Simulation summary

| Compound | Space group | Theory | Remark | Absorption onset (α = 1 μm⁻¹) [eV] |
|---|---|---|---|---|
| LiYS2 | R-3m | r2SCAN with independent particles and HSE06's gap, where absorption reaches 1 per μm | by direct transitions alone, 1.11 eV above the indirect gap | 4.01 |